Compound & Case & Theory & Remark & Result \\
\hline
aqueous cleavage of the Si-O bond of SiH(OH)2-OSiH3 (a cluster model of hydrogen silsesquioxane) by acid hydrolysis with H3O⁺ & 3 additional explicit H₂O, etchant at 1 mol L⁻¹, associative reaction path & ωB97M-V/SMD//B3LYP-D4 & this method missed its lab check; probably too high, as the hydronium must stay beside the bond & Gibbs energy barrier at 25 °C (largest rise from the reactants or any minimum reached first) 84.0 kJ/mol; log10 of the Eyring rate per bond in s⁻¹ (25 °C, 1 mol/L of etchant) -1.9; log10 of the second-order Eyring rate constant per bond in L mol⁻¹ s⁻¹ (25 °C, dilute limit) -1.9 \\
the aqueous cleavage of the Si-N bond of Si(NHSiH3)3-NH2 (a cluster model of silicon nitride) by F⁻ with NH4⁺ & 3 further explicit waters, etchant at 1 mol/L, its parts already together, an alternative to the lowest path found, associative path & ωB97M-V/C-PCM//B3LYP-D4 & this method missed its lab check; ωB97M-V's Si-N barriers are far below those from measured etch rates & Gibbs energy barrier at 25 °C (largest rise from the reactants or any minimum reached first) 63.6 kJ/mol \\
SiON wet-etch step in which HF and H$_3$O⁺ jointly cleave the Si-N bond of the model cluster Si(OSiH$_3$)(NH$_2$)$_2$-NHSiH$_3$ in water & 3 additional explicit water molecules, 1 M preassociated etchant, alternative associative pathway, not the lowest path found & ωB97M-V/SMD//B3LYP-D4 & this method missed its lab check; ωB97M-V's Si-N barriers are far below those from measured etch rates & Gibbs energy barrier at 25 °C (largest rise from the reactants or any minimum reached first) 25.5 kJ/mol \\
the aqueous cleavage of the B-F bond of [B(OH)3-F]⁻ by acid hydrolysis with H3O⁺ & 3 further explicit waters, etchant at 1 mol/L, dissociative path & ωB97M-V/SMD//B3LYP-D4 & this method missed its lab check & Gibbs energy barrier at 25 °C (largest rise from the reactants or any minimum reached first) 40.6 kJ/mol; log10 of the Eyring rate per bond in s⁻¹ (25 °C, 1 mol/L of etchant) 5.7; log10 of the second-order Eyring rate constant per bond in L mol⁻¹ s⁻¹ (25 °C, dilute limit) 8.0 \\
HCl-mediated In–P bond scission in the InP model cluster InCl$_2$(H$_2$O)-PH$_2$ in water & 1 M pre-complexed etchant, +3 explicit H2O, new metal-ligand bond forms first & ωB97M-V/SMD//B3LYP-D4 & this method missed its lab check; the metal has fewer neighbors than in many solids, so may react far more easily than its film; the metal may hold too few waters; ωB97M-V's barriers on metals are below measured ones & Gibbs energy barrier at 25 °C (largest rise from the reactants or any minimum reached first) 49.0 kJ/mol; log10 of the Eyring rate per bond in s⁻¹ (25 °C, 1 mol/L of preassociated etchant) 4.2 \\
cleavage of the Si–O bond by the oxygen atom of NH$_2$OH in a Si(OSiH$_3$)$_3$-OH cluster representing SiO$_2$ in water & 3 additional explicit H₂O, etchant at 1 mol L⁻¹, associative reaction path & ωB97M-V/SMD//B3LYP-D4 & this method missed its lab check & Gibbs energy barrier at 25 °C (largest rise from the reactants or any minimum reached first) 76.9 kJ/mol; log10 of the Eyring rate per bond in s⁻¹ (25 °C, 1 mol/L of etchant) -0.7; log10 of the second-order Eyring rate constant per bond in L mol⁻¹ s⁻¹ (25 °C, dilute limit) -0.7 \\
HF-mediated Si–N bond breaking with H$_3$O⁺ participation in the SiF$_3$-NHSiH$_3$ cluster model of SiN_x in aqueous media & microsolvated by 3 additional H2O, c(preassociated etchant) = 1 mol/L, associative path & DLPNO-CCSD(T)/CBS//B3LYP-D4 plus ωB97M-V/SMD solvation & this method missed its lab check; rough, as its top isn't a saddle; ωB97M-V's Si-N barriers are far below those from measured etch rates & Gibbs energy barrier at 25 °C (largest rise from the reactants or any minimum reached first, even off the path) 43.8 kJ/mol; log10 of the Eyring rate per bond in s⁻¹ (25 °C, 1 mol/L of preassociated etchant) 5.1 \\
the aqueous cleavage of the Ge-Sn bond of GeF3-SnH3 (a cluster model of GeSn) by water & 3 further explicit waters, in pure water, an alternative to the lowest path found, associative path & r2SCAN-D4/SMD//B3LYP-D4 & this method missed its lab check & Gibbs energy barrier at 25 °C (largest rise from the reactants or any minimum reached first) 149.6 kJ/mol \\
rupture of the Si–O bond of SiF$_3$-OSi(OH)$_3$ (a molecular model of SiO$_2$) by F⁻-assisted water attack in aqueous medium & 3 additional explicit H₂O, etchant at 1 mol L⁻¹, associative reaction path & r2SCAN-D4/SMD//B3LYP-D4 & this method missed its lab check & Gibbs energy barrier at 25 °C (largest rise from the reactants or any minimum reached first, even off the path) 67.8 kJ/mol; log10 of the Eyring rate per bond in s⁻¹ (25 °C, 1 mol/L of etchant) 0.9 \\
Si-Sn bond oxidation in an aqueous medium with HO$_2$⁻ as the oxidant (SiGeSn represented by a Si(OH)$_3$-SnH$_3$ cluster) & 1 M etchant, +3 explicit H2O, multi-step oxidation & LC-ωPBE-D3(BJ)/SMD//B3LYP-D4 & this method missed its lab check & Gibbs energy barrier at 25 °C (largest rise from the reactants or any minimum reached first) 43.1 kJ/mol; log10 of the Eyring rate per bond in s⁻¹ (25 °C, 1 mol/L of etchant) 5.3 \\
the aqueous cleavage of the B-N bond of B(OH)2-NHB(NH2)2 (a cluster model of boron nitride) by water (helped by H3PO4) & 3 further explicit waters, etchant at 1 mol/L, an alternative to the lowest path found, associative path & ωB97M-V/SMD//B3LYP-D4 & this method missed its lab check & Gibbs energy barrier at 25 °C (largest rise from the reactants or any minimum reached first) 45.5 kJ/mol \\
B-O bond cleavage in B(OH)F-OSi(OH)$_3$ (a borosilicate glass cluster model) by F⁻ in aqueous solution & 3 additional explicit water molecules, 1 M etchant, associative pathway, not the lowest path found & LC-ωPBE-D3(BJ)/SMD//B3LYP-D4 & this method missed its lab check & Gibbs energy barrier at 25 °C (largest rise from the reactants or any minimum reached first) 98.9 kJ/mol \\
the aqueous cleavage of the Ge-Ge bond of GeH(GeH3)(OH)-GeH3 (a cluster model of germanium) by water & 3 further explicit waters, in pure water, direct path with no adduct & PBE0-D3(BJ)/SMD//B3LYP-D4 & this method missed its lab check; ωB97M-V's barriers for Ge and SiGe are far above those from measured etch rates & Gibbs energy barrier at 25 °C (largest rise from the reactants or any minimum reached first) 141.6 kJ/mol; log10 of the Eyring rate per bond in s⁻¹ (25 °C, in pure water) -12.0 \\
aqueous Si(OH)$_3$-NHSi(CH$_3$)$_3$ + OH⁻ reaction (Si–N cleavage, SiCN cluster model) & 3 additional explicit water molecules, 1 M etchant, associative pathway, not the lowest path found & PBE0-D3(BJ)/SMD//B3LYP-D4 & this method missed its lab check; ωB97M-V's Si-N barriers are far below those from measured etch rates & Gibbs energy barrier at 25 °C (largest rise from the reactants or any minimum reached first) 62.1 kJ/mol \\
the aqueous cleavage of the Ge-H bond of GeH(GeH3)2-H (a cluster model of germanium) by water & no further explicit waters, etchant at 1 mol/L, direct path with no adduct & ωB97M-V/SMD//B3LYP-D4 & this method missed its lab check; ωB97M-V's barriers for Ge and SiGe are far above those from measured etch rates & Gibbs energy barrier at 25 °C (largest rise from the reactants or any minimum reached first) 212.4 kJ/mol; log10 of the Eyring rate per bond in s⁻¹ (25 °C, in pure water) -24.4 \\
aqueous Sn(OH)$_3$-OSn(OH)$_3$ + OH⁻ reaction (Sn–O cleavage, SnO$_2$ cluster model) & explicit solvation by 2 extra waters, 1 molar etchant, hydrolytic mechanism & ωB97M-V/C-PCM//B3LYP-D4 & this method missed its lab check; the metal has fewer neighbors than in many solids, so may react far more easily than its film; the metal may hold too few waters; ωB97M-V's barriers on metals are below measured ones; forms with a further bridge, which can be much lower, were left out & Gibbs energy barrier at 25 °C (largest rise from the reactants or any minimum reached first) 49.6 kJ/mol; log10 of the Eyring rate per bond in s⁻¹ (25 °C, 1 mol/L of etchant) 4.1 \\
aqueous cleavage of the Si-O bond of Si(OH)2-O in the ring Si(OH)2O(Si(OH)2O)2 (a cluster model of strained SiO2) by F⁻ & 3 additional explicit H₂O, etchant at 1 mol L⁻¹, associative reaction path & ωB97M-V/C-PCM//B3LYP-D4 & this method missed its lab check & Gibbs energy barrier at 25 °C (largest rise from the reactants or any minimum reached first) 48.6 kJ/mol; log10 of the Eyring rate per bond in s⁻¹ (25 °C, 1 mol/L of etchant) 4.3 \\
water-induced Si–O bond scission of SiF$_3$-OH in aqueous medium & associative reaction in pure water with 3 more waters included explicitly & ωB97M-V/C-PCM//B3LYP-D4 & this method missed its lab check & Gibbs energy barrier at 25 °C (largest rise from the reactants or any minimum reached first) 22.0 kJ/mol; log10 of the Eyring rate per bond in s⁻¹ (25 °C, in pure water) 8.9 \\
Ge–Ge bond rupture on OH⁻ attack in aqueous medium (germanium represented by the cluster Ge(GeH$_3$)F$_2$–GeH$_3$) & 3 additional explicit H₂O, etchant at 1 mol L⁻¹, associative reaction path & ωB97M-V/SMD//B3LYP-D4 & this method missed its lab check; ωB97M-V's barriers for Ge and SiGe are far above those from measured etch rates & Gibbs energy barrier at 25 °C (largest rise from the reactants or any minimum reached first) 106.0 kJ/mol; log10 of the Eyring rate per bond in s⁻¹ (25 °C, 1 mol/L of etchant) -5.8; log10 of the second-order Eyring rate constant per bond in L mol⁻¹ s⁻¹ (25 °C, dilute limit) 1.6 \\
rupture of the Si–N linkage upon H$_2$PO$_4$⁻ attack on SiF$_3$–N(SiH$_3$)$_2$ (a molecular model of silicon nitride) in aqueous media & 3 additional explicit H₂O, etchant at 1 mol L⁻¹, associative reaction path & LC-ωPBE-D3(BJ)/SMD//B3LYP-D4 & this method missed its lab check; another path, with a much lower barrier, may be taken instead; ωB97M-V's Si-N barriers are far below those from measured etch rates & Gibbs energy barrier at 25 °C (largest rise from the reactants or any minimum reached first) 35.3 kJ/mol; log10 of the Eyring rate per bond in s⁻¹ (25 °C, 1 mol/L of etchant) 6.6 \\
Si-O bond breaking by H$_3$PO$_4$ (aqueous, SiO_xN_y cluster model Si(NH$_2$)$_3$-OSiH$_3$) & 3 additional explicit H₂O, etchant at 1 mol L⁻¹, associative reaction path & PBE0-D3(BJ)/SMD//B3LYP-D4 & this method missed its lab check; probably overstates the barrier, as another protonated group would leave first & Gibbs energy barrier at 25 °C (largest rise from the reactants or any minimum reached first, even off the path) 111.3 kJ/mol; log10 of the Eyring rate per bond in s⁻¹ (25 °C, 1 mol/L of etchant) -6.7 \\
H$_3$O⁺-mediated Ge–O bond hydrolysis in Ge(OH)$_3$–OGeH$_3$ (GeO$_2$ cluster model) in aqueous solution & 3 additional explicit water molecules, 1 M etchant, associative pathway, not the lowest path found & ωB97M-V/SMD//B3LYP-D4 & this method missed its lab check; probably too high, as the hydronium must stay beside the bond & Gibbs energy barrier at 25 °C (largest rise from the reactants or any minimum reached first) 54.2 kJ/mol \\
the aqueous cleavage of the Ge-O bond of Ge(OH)3-OSi(OH)3 (a cluster model of SiGe's oxide) by F⁻ & 3 further explicit waters, etchant at 1 mol/L, associative path & ωB97M-V/C-PCM//B3LYP-D4 & this method missed its lab check & Gibbs energy barrier at 25 °C (largest rise from the reactants or any minimum reached first) 65.5 kJ/mol; log10 of the Eyring rate per bond in s⁻¹ (25 °C, 1 mol/L of etchant) 1.3 \\
the aqueous cleavage of the Ga-As bond of Ga(OH)2(H2O)-AsH2 (a cluster model of GaAs) by HF & 3 further explicit waters, etchant at 1 mol/L, a path on which the metal first binds the new group & LC-ωPBE-D3(BJ)/SMD//B3LYP-D4 & this method missed its lab check; the metal has fewer neighbors than in many solids, so may react far more easily than its film; the metal may hold too few waters; ωB97M-V's barriers on metals are below measured ones & Gibbs energy barrier at 25 °C (largest rise from the reactants or any minimum reached first) 66.5 kJ/mol; log10 of the Eyring rate per bond in s⁻¹ (25 °C, 1 mol/L of etchant) 1.1 \\